Within hybrid DFT (HSE06), RbK4AuBi2 in R-3m is found to have a calculated minimum direct band gap of 1.083 eV.
Within PBEsol+SOC, Sr2Co3Ge in R-3m is found to have a DOS near E_F (about ±0.2 eV) of 1.200 states/eV per atom, a maximum atom-resolved spin moment of 0.830 Bohr magnetons and a largest single-atom μ_orb (magnitude) of 0.097 Bohr magnetons.
Within MACE-MPA-0 (machine-learned potential), MgLaPd2Ga in I-4m2 is found to have a lowest zone-centre optic mode frequency (negative when imaginary) of 59.59 1/cm.
Within DFT (PBEsol), indium in P63/mmc (P63/mmc before relaxation) is found to have a bulk modulus B of 44 GPa. Measurements on In (I4/mmm) find a bulk modulus of 42 GPa.